Calculated properties

## NaPbIrH₆ (F4̄3m), Sb_Pb center, 1/4 substitution
v2-sregTM results
cell spin magnetic moment: 0.997 μ_B
largest single-site spin moment (m_max): 0.257 μ_B

## AuCoO₂ (R3̄m), neutral V_Co center, 28-atom simulation cell
PBEsol+U results
remark: doubtful: the run may have ended in a false, metastable or unconverged electronic or spin state
cell spin magnetic moment: 21 μ_B
largest single-site spin moment (m_max): 2.969 μ_B

## ordered In₀.₇₅Al₀.₂₅P₀.₇₅Sb₀.₂₅ (Pm), neutral Sbᵢ center, 32-atom simulation cell
DFT (r2SCAN) results
remark: doubtful: the moment doesn't fit the electron count, so bands are partly filled on this k-mesh
cell spin magnetic moment: 0.833 μ_B
largest single-site spin moment (m_max): 0.212 μ_B

## SiCl2 (Pnma), Bi substituting for Si, 1 in 8
rMGGAC results
remark: doubtful
cell spin magnetic moment: 0.003 μ_B
largest single-site spin moment (m_max): 0.003 μ_B

## La₂Pd₂O₅ (P4₂/m), Ag_Pd center, 1/8 substitution
Hartree-Fock results
cell spin magnetic moment: 1 μ_B
largest single-site spin moment (m_max): 0.716 μ_B

## TiAgF₆ (P1̄), neutral Cuᵢ center, 32-atom simulation cell
DFT (r2SCAN) results
remark: doubtful
cell spin magnetic moment: 1 μ_B

## Li14P2N6O3 (P-3), neutral Li vacancy (9-fold site), 25-atom cell
r2SCAN+rVV10 results
cell spin magnetic moment: 1 μ_B
largest single-site spin moment (m_max): 0.155 μ_B

## BiNbO₄ (C2/c), Mo_Nb center, 1/4 substitution
rMS-RPBEl results
cell spin magnetic moment: 0.999 μ_B
largest single-site spin moment (m_max): 0.764 μ_B

## HfSnPt₂Se₈ (P2/m), Fe_Pt center (site 2 of 2), 1/4 substitution
r2SCAN+rVV10 results
cell spin magnetic moment: 2.074 μ_B
largest single-site spin moment (m_max): 2.491 μ_B

## zincblende MgSe (F4̄3m), Rh_Mg center, Rh doping level: 3.7%
DFT-LDA results
cell spin magnetic moment: 2.999 μ_B
largest single-site spin moment (m_max): 1.682 μ_B

## Bi3SbSeTe5 (Cm), neutral Bi vacancy (site 1 of 3), 30-atom cell
rVV10 results
remark: doubtful
cell spin magnetic moment: 0.979 μ_B
largest single-site spin moment (m_max): 0.140 μ_B

## gamma-WO₃, Ir_W center (site 2 of 2), 1/8 substitution
rMS-RPBEl results
remark: doubtful
cell spin magnetic moment: 3.001 μ_B
largest single-site spin moment (m_max): 1.173 μ_B